r²SCAN+rVV10 gives the reaction O-H* + O-Pd(hfac)* → (O)2Pd* + Hhfac (later ligand exchange; following O-H* + Pd(hfac)2 → O-Pd(hfac)* + Hhfac; the grafted Pd is bonded to one O and one OH of the surface) on a-SiO2 surface with an areal OH density of 4.1 × 10¹⁴ cm⁻² (lateral cell size 1.45 nm²) (remark: may be largely strain; one patch of a glass that a learned potential made) a highest occupied level of the slab (after the step, with any gaseous product gone, relative to vacuum) of -6.93 eV, a lowest unoccupied level of the slab (after the step, with any gaseous product gone, relative to vacuum) of -5.74 eV and a change in the cell's outward dipole (after the step, with any gaseous product gone, from the surface before the step) of 0.26 e Å.
HSE06 gives Y on Hf's site next to interstitial H in monoclinic HfO2 (P21/c) (net spin 0 μB at charge 0 and 1 μB at charge -1) (remark: one charge is never the lowest (negative U)) a transition level above valence band (0/-1) of 5.59 eV and a transition level below conduction band (0/-1) of 0.13 eV.
DD-r²SCAN gives the Au_Ga defect in beta-gallium sesquioxide (Ga site with O coordination number 6 and average bond distance 2.00 Å, supercell moment 1 μB for charge -1, 0 μB for charge -2) (remark: it has rearranged away from the named sites; one vibration describes it poorly; the host also self-traps holes; such values missed their lab check) an emission width at 0 K (hole capture at charge -2) of 0.40 eV.
r²SCAN ΔSCF gives a Mo atom (bonded to 1 C at 2.20 Å, 1 Si at 2.58 Å and 8 Mo at 2.58 to 3.19 Å; bonded to the added C; in the electrode's outer plane) at C on O's site (1.4 Å outside the electrode's outer plane) in a stack of Mo(110)/amorphous SiO2/Mo(110) with an excess of 1.8 O atoms nm⁻² (remark: atoms' shifts narrowly missed their lab check; one small model of the interface; the stack has a lower, rebuilt form) a core-level Mo 3d binding-energy shift (relative to the same atom without the defect) of -0.24 eV.
r²SCAN gives a Ga atom (with a share of the trapped electrons; neighbours O at 1.85, 1.87 and 1.97 Å; nearest metal Ga at 2.42 Å; 1.68 Å from the defect) at an O vacancy holding one H (charge -1; as H on metal; the missing O was bonded to 3 Ga; nearest metals Ga at 1.6 Å, Ga at 1.7 Å, Ga at 2.1 Å, Ga at 3.4 Å and Ga at 3.5 Å) in amorphous In-Ga-Zn-O (In:Ga:Zn = 1:4:1) (remark: a learned potential made the glass; metals trap two of the electrons, and in HSE06 such forms are almost never as stable as charge +1) a gain of s electrons in the atom's sphere (relative to the same atom without the defect) of 0.12.
r²SCAN+rVV10 predicts that bare Co(0001) following chlorine adsorption, 4.8 × 10¹⁴ cm⁻² Cl added (A = 0.63 nm² per surface cell) has a number of broken back bonds in the cell of 0.
r²SCAN+rVV10//rev-vdW-DF2 predicts that NH3 adsorbed on the Al/Ru-terminated RuAl(110) surface (remark: the same calculation in rev-vdW-DF2 missed its lab check; the slab's lower magnetic state isn't used) has an adsorption energy (negative if bound) of -1.17 eV.
RPBE//rev-vdW-DF2 gives the reaction SiH3N(CH3)2* → N(CH3)2* + SiH3* on Si-terminated IrSi(011) (axes b < a < c) precovered with 7.6 Cl per nm² (lateral cell area: 1.57 nm²) (remark: it may split as it lands; the layer rearranges into a higher form than its reference, and a lower one may exist; the reactant is unbound in this method, so this means little) an activation barrier from the adsorbed reactant of 3.61 eV.
LAK on r²SCAN geometries gives an O atom (bonded to 3 In and 1 Ga; to 2 In and 1 Ga without the defect; 2.74 Å from the defect) at an O vacancy holding two H (charge 0; as two H on metals; the missing O was bonded to 3 Ga; nearest metals Ga at 1.6 Å, Ga at 2.1 Å, Ga at 2.4 Å, In at 3.3 Å and Ga at 3.4 Å) in amorphous In-Ga oxide (In:Ga = 1:1) (remark: such values missed their lab check; a learned potential made the glass; includes a lasting rearrangement of the glass) a quadrupole coupling C_Q of ¹⁷O of 2.79 MHz.
rev-vdW-DF2 gives the band of the in-plane vibration of H bonded to three Rh (the higher in wavenumber of 2 such; 5 modes per cell) at the reacting site before the step SiH3* → SiH2* + H* (earlier: SiH4 dissociates at its bond to H) on clean Rh(111) (A_cell = 1.0 nm²) (remark: not checked against measurements; two H had left the Si atom beforehand, which the equation doesn't show) an infrared intensity (per cell, field normal to the surface) of 1.2 km/mol.
r²SCAN+rVV10 predicts that the nonpolar orthorhombic Pbcn polymorph of HfO2 at an La cation fraction of 6.25% and a compensating O-vacancy site fraction of 1.56% (in-plane lattice fixed to the polar phase's (001) plane at -2% biaxial strain, most stable orientation of this phase, one Hf30La2O63 special quasirandom structure) (remark: not checked against measurements) has a calculated band gap (counting any defect levels) of 3.86 eV.
r²SCAN predicts that cleavage through a sheet of Hf on Mo sites in the (100) plane of Mo (Im-3m) (2.52 Hf per nm² or 1 per 4 primitive cells of the plane, neutral cell, cut between atomic planes 1.58 Å apart) (remark: r2SCAN probably overstates the clean faces' magnetism) has a largest atomic magnetic moment (at a rigid opening of 2.2 Å) of 0.86 μB and a largest atomic magnetic moment (rigidly separated, far apart) of 1.12 μB.